* outward diffusion of O at the Ni-terminated δ-Ni2Si(100) surface, axes b < a < c, the most weakly bound atom of an adsorbed layer of 5.7 O atoms/nm² (3 per cell), with the others left on the surface, from its most stable site 2.15 to 4.3 Å deep to that up to 2.15 Å deep: RPBE on rescaled rev-vdW-DF2 geometries (remark: not checked against measurements; a whole plane shifted sideways, so it may depend on the slab's size) overall electronic energy barrier (w/o ZPVE) 1.06 eV
* Na + Cs system (two neutral atoms in free space), head-on approach along the lowest potential curve found, at the stated c.m. energy: scalar-relativistic MP2 (remark: not checked against measurements) apsis of the collision at 1000 eV 0.526 Å